Relaxed structures from a DFT study of Ge on In's site at the P core of the perfect 60° dislocation in InP (F-43m)

They can include metastable forms and reference structures, such as a clean host or a free molecule. Learned potentials proposed many of the starting structures, and made any amorphous part.

The defect in the dipole's cell (GeIn287P288, charge -1), relaxed in r2SCAN:
576
Lattice="19.6787 -20.5315 -0.9592 23.5939 20.5315 0.4259 0 0 16.707" pbc="T T T"
P 23.928 -3.853 -0.059
In 19.042 -2.978 -0.064
In 26.337 -2.992 -0.054
P 16.7 -3.88 0.046
P 21.711 -7.265 0.126
P 29.087 -7.186 0.139
In 24.115 -6.415 0.093
P 31.569 -3.564 0.093
P 21.544 -17.549 0.2
In 24.021 -16.7 0.164
P 24.158 -14.12 0.212
In 26.603 -13.278 0.216
P 26.649 -10.683 0.189
In 21.784 -9.828 0.2
In 29.079 -9.802 0.217
In 16.902 -6.417 0.21
In 31.513 -6.221 0.193
P 11.408 -0.617 0.201
In 16.822 -16.68 0.268
P 16.957 -14.125 0.338
In 19.357 -13.248 0.261
P 19.382 -10.69 0.263
In 14.624 -9.84 0.4
P 14.544 -7.312 0.411
In 12.031 -3.071 0.435
In 34.196 -2.887 0.41
P 12.242 -10.699 0.539
In 9.807 -6.562 0.636
P 42.141 -0.473 0.581
In 37.474 0.444 0.617
P 35.001 -0.412 0.697
P 7.406 -7.331 0.767
P 9.747 -4.07 0.769
P 38.01 2.965 0.77
In 5.358 -2.95 0.905
In 33.457 4.069 0.941
In 35.863 7.317 0.892
P 33.448 6.574 1.002
P 6.061 -0.468 1.107
In 8.606 0.389 1.103
In 1.335 0.45 1.087
P 31.099 3.184 1.067
In 31.021 10.689 1.107
P 9.235 2.908 1.188
In 28.667 7.35 1.176
P 28.624 9.871 1.209
In 11.808 3.607 1.268
P 11.785 6.26 1.252
P 26.318 6.418 1.304
In 14.195 7.212 1.316
P 14.209 9.831 1.256
P 21.488 9.811 1.341
In 16.644 10.674 1.324
In 23.886 10.689 1.305
P 23.946 13.243 1.344
P 16.718 13.259 1.328
In 26.342 14.145 1.29
In 26.452 3.875 1.358
P 19.125 6.389 1.384
In 21.526 7.249 1.37
In 19.163 14.093 1.368
P 19.382 16.656 1.438
P 26.536 16.69 1.388
In 21.84 17.545 1.443
P 14.918 -0.548 1.477
P 16.873 2.957 1.451
P 24.112 2.956 1.469
In 19.274 3.823 1.476
In 17.26 0.404 1.637
P 22.159 -0.468 1.725
P 29.321 -0.418 1.715
In 24.522 0.423 1.712
P 20.274 -3.855 2.046
In 22.655 -2.995 2.004
In 31.424 0.859 2.022
P 27.673 -3.804 2.07
In 15.478 -3 2.111
In 30.113 -2.895 2.119
P 25.373 -7.253 2.192
In 20.485 -6.407 2.209
In 27.792 -6.383 2.209
P 17.952 -17.572 2.346
In 20.382 -16.673 2.293
P 20.537 -14.111 2.342
In 22.961 -13.256 2.302
P 22.998 -10.684 2.287
P 30.279 -10.724 2.317
In 25.418 -9.832 2.27
P 18.104 -7.277 2.3
P 32.725 -7.16 2.304
In 15.813 -13.23 2.437
In 18.192 -9.824 2.356
P 15.807 -10.691 2.477
In 13.351 -6.466 2.511
In 35.195 -6.387 2.454
P 13.192 -3.947 2.511
P 35.381 -3.807 2.506
In 11.045 -9.879 2.639
In 37.898 -2.988 2.57
P 10.996 -7.37 2.707
P 38.564 -0.482 2.697
In 41.024 0.431 2.673
In 34.05 0.686 2.825
In 6.281 -6.439 2.872
In 8.757 -3.156 2.921
In 36.959 3.932 2.872
P 6.359 -3.908 2.994
P 34.567 3.166 3.007
P 37.017 6.46 2.966
In 32.267 7.38 3.107
P 2.457 -0.437 3.179
In 4.942 0.442 3.192
P 5.498 2.977 3.239
In 29.924 4.048 3.169
P 29.877 6.555 3.25
P 32.222 9.89 3.179
P 9.503 -0.711 3.272
In 8.007 3.786 3.27
P 8.114 6.376 3.281
In 10.576 7.183 3.328
In 13.003 10.744 3.329
In 27.448 10.726 3.308
In 13.549 0.263 3.441
P 13.143 2.846 3.39
P 15.457 6.371 3.424
In 25.119 7.279 3.396
P 17.863 9.811 3.417
P 25.071 9.827 3.388
In 20.282 10.666 3.43
P 27.477 13.26 3.37
In 22.777 14.112 3.44
P 27.653 3.01 3.451
In 15.557 3.781 3.501
In 22.901 3.838 3.546
P 22.742 6.393 3.461
In 17.877 7.233 3.46
P 20.359 13.232 3.451
P 23.002 16.667 3.516
In 25.43 17.584 3.488
P 20.524 2.963 3.583
P 18.538 -0.46 3.77
P 25.759 -0.473 3.835
In 20.911 0.419 3.78
In 28.076 0.498 3.765
P 23.928 -3.854 4.117
In 19.036 -2.979 4.112
In 26.337 -2.992 4.122
P 16.691 -3.877 4.221
P 21.711 -7.268 4.302
P 29.086 -7.191 4.314
In 24.115 -6.417 4.269
P 31.566 -3.568 4.269
P 21.532 -17.543 4.383
In 16.826 -16.68 4.444
In 23.997 -16.678 4.374
P 24.15 -14.106 4.398
In 26.596 -13.27 4.407
In 19.36 -13.249 4.438
P 19.383 -10.691 4.438
P 26.646 -10.679 4.369
In 21.786 -9.832 4.376
In 29.078 -9.808 4.393
In 16.898 -6.415 4.387
In 31.511 -6.226 4.368
P 11.4 -0.623 4.408
P 16.959 -14.125 4.513
In 14.621 -9.836 4.577
P 14.539 -7.306 4.59
In 12.041 -3.076 4.632
In 34.191 -2.889 4.585
P 12.237 -10.687 4.716
In 9.818 -6.591 4.827
P 42.143 -0.469 4.756
In 37.471 0.445 4.789
P 7.407 -7.328 4.943
P 34.998 -0.413 4.871
P 38.013 2.964 4.945
P 9.777 -4.104 4.994
In 5.349 -2.938 5.105
In 33.459 4.07 5.117
In 35.861 7.327 5.068
P 31.101 3.184 5.244
P 33.45 6.575 5.178
P 6.039 -0.456 5.308
In 1.334 0.455 5.273
In 31.019 10.69 5.283
In 8.577 0.384 5.358
P 9.223 2.899 5.374
P 11.779 6.256 5.433
In 28.667 7.353 5.351
P 14.209 9.827 5.432
P 28.623 9.875 5.383
In 11.799 3.605 5.457
In 26.454 3.877 5.534
P 26.319 6.42 5.48
In 14.191 7.208 5.496
In 21.522 7.249 5.545
P 21.487 9.81 5.517
In 16.644 10.672 5.5
In 23.885 10.69 5.483
P 23.946 13.246 5.521
P 16.721 13.258 5.503
In 19.168 14.094 5.542
In 26.342 14.148 5.473
P 16.86 2.955 5.622
P 24.115 2.956 5.645
In 19.265 3.821 5.649
P 19.12 6.387 5.558
P 19.394 16.658 5.61
P 26.534 16.695 5.57
In 21.857 17.545 5.612
P 14.906 -0.55 5.662
In 17.251 0.401 5.815
P 22.16 -0.468 5.902
P 29.322 -0.417 5.891
In 24.523 0.423 5.889
P 20.274 -3.856 6.219
P 27.674 -3.804 6.245
In 22.656 -2.996 6.179
In 31.425 0.859 6.201
In 15.48 -3.001 6.296
In 30.113 -2.894 6.295
P 25.373 -7.252 6.369
In 20.485 -6.408 6.383
In 27.792 -6.383 6.384
P 17.951 -17.572 6.524
In 20.381 -16.67 6.484
P 20.535 -14.11 6.522
In 22.959 -13.254 6.495
P 22.998 -10.683 6.468
P 30.278 -10.724 6.495
In 18.193 -9.824 6.531
In 25.418 -9.83 6.453
P 18.105 -7.277 6.474
P 32.724 -7.161 6.479
In 15.815 -13.231 6.612
In 35.194 -6.388 6.627
P 15.808 -10.693 6.651
In 13.348 -6.462 6.695
P 13.194 -3.942 6.712
P 35.378 -3.808 6.678
In 37.895 -2.989 6.738
In 11.046 -9.876 6.827
In 41.015 0.432 6.846
P 10.996 -7.366 6.912
P 38.558 -0.483 6.869
In 6.281 -6.439 7.05
In 34.052 0.686 7.002
In 36.96 3.931 7.045
In 8.76 -3.154 7.127
P 37.018 6.458 7.138
P 6.361 -3.909 7.178
P 34.567 3.167 7.183
In 29.925 4.048 7.344
In 32.268 7.379 7.282
P 2.447 -0.436 7.364
In 4.93 0.445 7.402
P 5.495 2.978 7.427
P 29.878 6.555 7.425
P 32.223 9.889 7.353
P 9.486 -0.706 7.519
In 8.006 3.78 7.469
P 8.113 6.372 7.463
In 10.574 7.183 7.51
In 13.003 10.743 7.506
In 27.448 10.725 7.484
P 27.477 13.26 7.549
In 13.542 0.261 7.635
P 13.141 2.846 7.571
P 27.654 3.01 7.627
P 15.456 6.371 7.602
P 22.742 6.392 7.635
In 17.877 7.232 7.637
In 25.119 7.279 7.571
P 17.862 9.81 7.594
P 25.071 9.827 7.564
In 20.282 10.665 7.606
P 20.357 13.231 7.628
In 22.775 14.111 7.617
In 15.555 3.781 7.678
In 22.902 3.838 7.719
P 22.998 16.666 7.694
In 25.425 17.584 7.671
P 20.525 2.963 7.753
P 18.534 -0.46 7.947
In 28.077 0.498 7.941
P 25.76 -0.474 8.011
In 20.908 0.419 7.955
P 23.929 -3.853 8.293
In 19.043 -2.978 8.288
In 26.338 -2.993 8.298
In 24.115 -6.415 8.445
P 16.7 -3.877 8.399
P 31.569 -3.564 8.444
P 26.649 -10.681 8.548
P 21.711 -7.265 8.478
P 29.087 -7.186 8.489
In 31.513 -6.22 8.543
P 21.54 -17.547 8.566
In 16.823 -16.682 8.622
In 24.018 -16.694 8.584
P 24.156 -14.116 8.584
In 26.6 -13.276 8.595
In 19.357 -13.248 8.617
P 19.382 -10.69 8.615
In 21.784 -9.828 8.554
In 29.078 -9.801 8.569
In 16.902 -6.416 8.564
P 11.397 -0.612 8.631
P 16.958 -14.126 8.69
In 14.625 -9.84 8.752
P 14.545 -7.312 8.764
In 12.026 -3.071 8.83
In 34.196 -2.887 8.761
P 12.244 -10.7 8.891
P 42.123 -0.474 8.928
In 9.807 -6.553 9.024
P 35.001 -0.412 9.048
In 37.475 0.444 8.966
P 7.41 -7.334 9.116
P 38.011 2.964 9.121
P 9.748 -4.06 9.232
In 35.863 7.316 9.243
In 5.351 -2.948 9.297
In 33.458 4.069 9.294
P 31.1 3.184 9.42
P 33.449 6.574 9.355
P 6.038 -0.465 9.498
In 1.308 0.456 9.451
In 28.667 7.35 9.526
In 31.023 10.687 9.457
In 8.586 0.377 9.636
P 9.233 2.897 9.564
In 11.805 3.611 9.644
P 11.782 6.261 9.612
P 14.208 9.829 9.609
P 28.625 9.871 9.557
In 26.453 3.875 9.709
P 19.124 6.388 9.732
P 26.319 6.418 9.655
In 14.194 7.21 9.677
In 21.525 7.249 9.721
P 21.487 9.81 9.693
In 16.643 10.672 9.677
In 23.885 10.688 9.66
P 23.944 13.243 9.698
P 16.716 13.257 9.678
In 19.161 14.092 9.717
In 26.339 14.145 9.653
P 26.53 16.691 9.748
P 14.903 -0.545 9.848
P 16.873 2.958 9.791
P 24.113 2.956 9.821
In 19.275 3.822 9.822
P 19.377 16.655 9.782
In 21.833 17.543 9.781
In 17.25 0.404 9.993
P 22.161 -0.468 10.077
P 29.322 -0.418 10.068
In 24.523 0.423 10.064
P 20.276 -3.855 10.397
P 27.674 -3.804 10.422
In 22.657 -2.995 10.356
In 31.426 0.859 10.375
P 25.373 -7.25 10.545
In 15.487 -2.997 10.471
In 30.115 -2.894 10.472
P 22.997 -10.68 10.644
In 25.418 -9.827 10.627
In 20.486 -6.407 10.561
In 27.793 -6.382 10.561
P 17.949 -17.573 10.701
In 20.378 -16.674 10.659
P 20.535 -14.111 10.699
In 22.958 -13.251 10.669
P 30.281 -10.709 10.668
In 18.193 -9.825 10.708
P 18.107 -7.278 10.651
P 32.726 -7.151 10.655
In 15.813 -13.234 10.79
P 15.809 -10.695 10.828
In 35.198 -6.383 10.804
In 13.357 -6.473 10.87
P 13.211 -3.954 10.878
P 35.382 -3.804 10.857
In 37.899 -2.987 10.919
In 11.047 -9.891 10.995
P 38.56 -0.482 11.049
In 41.019 0.429 11.029
P 11.006 -7.385 11.073
In 6.281 -6.449 11.221
In 34.052 0.685 11.178
In 36.959 3.928 11.224
P 37.017 6.456 11.317
P 6.331 -3.931 11.375
In 8.7 -3.071 11.373
P 34.566 3.166 11.36
P 2.415 -0.448 11.531
In 29.923 4.047 11.522
In 32.266 7.378 11.459
P 32.221 9.888 11.531
In 4.911 0.392 11.604
P 5.533 2.937 11.618
P 8.127 6.366 11.645
P 29.875 6.554 11.602
P 13.174 2.869 11.742
In 8.064 3.765 11.693
In 10.582 7.2 11.688
In 25.118 7.273 11.747
P 25.067 9.819 11.74
In 27.446 10.715 11.658
In 13.007 10.756 11.681
P 27.474 13.246 11.724
In 13.515 0.281 11.804
P 27.652 3.01 11.804
In 15.578 3.787 11.849
P 15.467 6.379 11.778
P 22.74 6.389 11.812
In 17.884 7.236 11.811
P 17.863 9.813 11.77
In 20.281 10.664 11.781
P 20.349 13.229 11.802
In 22.765 14.106 11.79
In 25.388 17.578 11.834
P 9.424 -0.604 11.906
P 20.522 2.963 11.932
In 22.9 3.835 11.897
P 22.968 16.661 11.861
P 18.54 -0.46 12.119
In 20.912 0.419 12.13
In 28.076 0.498 12.118
P 25.759 -0.473 12.188
P 23.929 -3.852 12.47
In 19.044 -2.978 12.465
In 26.339 -2.992 12.475
In 24.116 -6.414 12.622
P 16.703 -3.881 12.575
P 31.569 -3.563 12.623
P 21.541 -17.549 12.738
In 24.017 -16.692 12.729
P 26.648 -10.676 12.722
In 21.784 -9.827 12.731
In 29.08 -9.801 12.747
P 21.711 -7.264 12.656
P 29.087 -7.185 12.668
In 16.905 -6.418 12.74
In 31.513 -6.22 12.722
In 16.821 -16.682 12.799
P 24.157 -14.114 12.753
In 26.602 -13.268 12.76
In 19.356 -13.248 12.793
P 19.382 -10.69 12.792
P 16.957 -14.127 12.868
In 14.624 -9.844 12.929
P 14.549 -7.317 12.942
In 34.196 -2.887 12.939
P 11.405 -0.598 12.869
In 12.042 -3.06 12.978
P 12.241 -10.7 13.068
P 42.133 -0.47 13.113
In 37.473 0.443 13.146
In 9.812 -6.594 13.177
P 34.999 -0.412 13.226
P 7.405 -7.335 13.296
P 38.01 2.963 13.299
P 9.791 -4.108 13.353
In 5.151 -3.022 13.442
In 35.862 7.316 13.421
In 33.457 4.068 13.471
P 33.447 6.573 13.532
P 5.995 -0.666 13.609
In 1.324 0.448 13.634
P 31.099 3.183 13.598
In 31.019 10.686 13.637
P 9.391 2.869 13.724
In 28.666 7.35 13.704
P 28.622 9.871 13.736
Ge 8.388 0.542 13.814
In 11.859 3.707 13.804
P 11.83 6.338 13.783
P 26.317 6.418 13.833
P 14.228 9.868 13.784
In 23.867 10.659 13.836
In 26.293 14.074 13.825
In 26.452 3.875 13.887
P 19.117 6.382 13.912
In 21.518 7.236 13.899
In 14.228 7.261 13.85
P 21.471 9.794 13.871
In 16.66 10.694 13.854
P 23.902 13.205 13.874
P 16.726 13.275 13.856
In 19.171 14.102 13.896
P 26.391 16.6 13.922
P 14.918 -0.555 14.001
P 16.865 2.956 13.978
P 24.112 2.956 13.999
In 19.267 3.817 14.003
P 19.388 16.663 13.964
In 21.848 17.546 13.967
P 29.321 -0.417 14.245
In 17.255 0.402 14.164
In 24.523 0.423 14.242
P 22.16 -0.468 14.254
In 22.657 -2.995 14.533
P 20.276 -3.855 14.575
P 27.674 -3.803 14.6
In 15.488 -3.001 14.645
In 30.114 -2.894 14.65
In 31.424 0.859 14.556
P 25.373 -7.25 14.723
In 20.486 -6.406 14.738
In 27.793 -6.382 14.74
In 20.378 -16.673 14.829
In 22.958 -13.251 14.838
P 22.997 -10.68 14.82
P 30.282 -10.71 14.849
In 25.418 -9.827 14.804
P 18.107 -7.278 14.829
P 32.726 -7.152 14.835
P 17.949 -17.573 14.878
P 20.535 -14.111 14.874
In 18.193 -9.825 14.885
In 15.813 -13.233 14.967
P 15.809 -10.695 15.007
In 13.354 -6.471 15.041
In 35.198 -6.382 14.984
P 13.208 -3.954 15.042
P 35.382 -3.803 15.036
In 37.9 -2.987 15.099
In 11.047 -9.89 15.174
P 11.003 -7.383 15.248
P 38.561 -0.481 15.228
In 41.019 0.43 15.208
In 6.285 -6.432 15.404
In 8.723 -3.067 15.411
In 34.051 0.685 15.357
In 36.959 3.929 15.401
P 6.342 -3.908 15.487
P 34.565 3.166 15.537
P 37.017 6.456 15.495
In 32.265 7.378 15.637
P 9.545 -0.622 15.686
P 2.456 -0.454 15.709
In 4.973 0.385 15.666
In 8.068 3.764 15.747
In 29.923 4.048 15.699
P 32.221 9.887 15.709
P 5.542 2.936 15.751
P 8.131 6.365 15.803
P 29.875 6.554 15.78
In 27.449 10.719 15.84
P 13.17 2.864 15.916
In 10.586 7.199 15.857
In 25.119 7.275 15.927
P 17.864 9.815 15.948
P 25.07 9.821 15.918
In 13.008 10.755 15.86
P 27.48 13.251 15.9
In 13.557 0.277 15.963
P 27.652 3.009 15.981
In 15.571 3.79 16.041
P 15.469 6.381 15.955
P 22.74 6.39 15.991
In 17.885 7.237 15.993
In 20.282 10.665 15.962
P 20.351 13.23 15.984
In 22.767 14.106 15.975
In 25.394 17.579 16.034
P 20.522 2.963 16.111
In 22.9 3.836 16.076
P 22.974 16.661 16.056
P 18.539 -0.46 16.297
In 20.911 0.419 16.308
In 28.075 0.498 16.296
P 25.758 -0.473 16.365
